Q: What does rev-vdW-DF2 give for a neutral Se_{S} center in WTaS2Se2 (P-6m2) (24 atoms/cell)?
A: The DOS near E_F (about ±0.4 eV) is 0.365 states/eV per atom.

Q: What does vdW-DF-cx give for LiAg7 (Fm-3m)?
A: The DOS near E_F (about ±0.4 eV) is 0.289 states/eV per atom.

Task: estimate the TPSS result for a Ta_{Nb} center (site 1 of 2) in Nb2WMoS8 (P3m1) (25% Ta doping) (remark: doubtful).
Answer: DOS near E_F (about ±0.4 eV) 0.339 states/eV per atom

Task: estimate the rev-vdW-DF2 result for rocksalt zirconium nitride (Fm-3m).
Answer: DOS near E_F (about ±0.4 eV) 0.307 states/eV per atom

Task: estimate the PBEsol result for As substituting for S in NiCo2S4 (Fd-3m) (12.5% As).
Answer: DOS near E_F (about ±0.4 eV) 0.431 states/eV per atom

Task: estimate the PBE result for a Na_{Ba} center in BaTi2As2O (P4/mmm) (1-in-4 replacement).
Answer: DOS near E_F (about ±0.4 eV) 0.590 states/eV per atom

Task: estimate the PBE result for LiCa2Tl (Fm-3m).
Answer: DOS near E_F (about ±0.4 eV) 0.523 states/eV per atom

Q: What does r²SCAN give for a neutral Ge_{W} center (next to 2 Ge and 8 Si) in NbW2GeSi5 (Cm) (27 atoms/cell)?
A: The DOS near E_F (about ±0.4 eV) is 0.230 states/eV per atom.

Q: What does r²SCAN give for Nb4AlC3 MAX phase?
A: The DOS near E_F (about ±0.4 eV) is 0.307 states/eV per atom.

Task: estimate the PBEsol result for a neutral O_{i} center in tantalum nitride (P-3m1) (36 atoms/cell).
Answer: DOS near E_F (about ±0.4 eV) 0.285 states/eV per atom

Task: estimate the PBE result for a neutral Vac_{Se} center in PtSeTe (P3m1) (27 atoms/cell) (remark: doubtful).
Answer: DOS near E_F (about ±0.4 eV) 0.359 states/eV per atom

Task: estimate the PBEsol result for a neutral Vac_{N} center (site 2 of 4) in TiMo7N8 (P3m1) (32 atoms/cell).
Answer: DOS near E_F (about ±0.4 eV) 0.436 states/eV per atom

Q: What does PBE give for NbTi3Si4 (Pmmm)?
A: The DOS near E_F (about ±0.4 eV) is 0.618 states/eV per atom.

Q: What does r²SCAN give for a Hg_{Ga} center (6-fold site) in Ru3Ga4 (P-1) (biaxial ε_∥ = -0.5% on (100), doping level 1/20)?
A: The DOS near E_F (about ±0.4 eV) is 0.681 states/eV per atom.

Task: estimate the PBE result for SrCd (Pm-3m).
Answer: DOS near E_F (about ±0.4 eV) 0.751 states/eV per atom, free-carrier plasma energy averaged over all directions 4.778 eV and direction-averaged ρλ 14.92 10⁻¹⁶ Ω m²

Q: What does r²SCAN give for SnSi2CGe2 (Cm)?
A: The DOS near E_F (about ±0.4 eV) is 0.127 states/eV per atom.

Q: What does PBE give for CoIrNi2Si8 (C2/m)?
A: The DOS near E_F (about ±0.4 eV) is 0.205 states/eV per atom.

Q: What does PBE give for a (100)-oriented surface of bct tin (I4/mmm) (film thickness 11.9 Å)?
A: The DOS near E_F (about ±0.4 eV) is 0.624 states/eV per atom.

Task: estimate the BLYP result for a Fe_{Ni} center (site 1 of 2) in PtNi3Si8 (P4/mmm) (1-in-6 replacement).
Answer: DOS near E_F (about ±0.4 eV) 0.249 states/eV per atom

Q: What does PBEsol give for B substituting for Si (next to 2 Ge and 2 Si) in Si2CGe (Pmm2) (1 in 16)?
A: The DOS near E_F (about ±0.4 eV) is 0.154 states/eV per atom.

Q: What does PBE give for Mo substituting for Nb in TaNbC2 (R-3m) (1 in 7)?
A: The DOS near E_F (about ±0.4 eV) is 0.340 states/eV per atom.

Q: What does PBE give for Ga substituting for Si (site 5 of 5) in SiC (Cm) (1 in 15)?
A: The DOS near E_F (about ±0.4 eV) is 0.071 states/eV per atom.

Task: estimate the PBE result for Sn substituting for Sb in pyrite-type PtSb2 (Pa-3) (1 in 16).
Answer: DOS near E_F (about ±0.4 eV) 0.265 states/eV per atom

Task: estimate the r²SCAN result for ordered WSi1.5Ge0.5 (Amm2).
Answer: DOS near E_F (about ±0.4 eV) 0.125 states/eV per atom

Task: estimate the LDA result for a neutral Vac_{Nb} center in HfNbO4 (P-4m2) (24 atoms/cell).
Answer: DOS near E_F (about ±0.4 eV) 0.249 states/eV per atom

Task: estimate the PBE result for AgAuCu2Al8 (C222).
Answer: DOS near E_F (about ±0.4 eV) 0.341 states/eV per atom

Q: What does PBEsol give for a Na_{Zr} center in ordered Hf0.25Zr0.75 (P6_3/mmc) (16.7% Na doping)?
A: The DOS near E_F (about ±0.4 eV) is 1.117 states/eV per atom.

Task: estimate the rev-vdW-DF2 result for an I_{Te} center in PtMoSe3Te (P3m1) (1-in-4 replacement).
Answer: DOS near E_F (about ±0.4 eV) 0.514 states/eV per atom

Task: estimate the PBEsol result for a Sc_{Ti} center in a sheet of titanium diselenide (8.33% Sc doping).
Answer: DOS near E_F (about ±0.4 eV) 0.262 states/eV per atom

Q: What does LDA give for SbAs (R3m)?
A: The DOS near E_F (about ±0.4 eV) is 0.179 states/eV per atom.

Q: What does PBE give for copper (Fm-3m)?
A: The DOS near E_F (about ±0.4 eV) is 0.319 states/eV per atom.

Task: estimate the PBE result for Hf5ZrN4 (Pm).
Answer: DOS near E_F (about ±0.4 eV) 0.394 states/eV per atom and excess enthalpy over a mechanical mixture of R-3m Hf3N2 and R-3m Zr3N2 1.193 meV per atom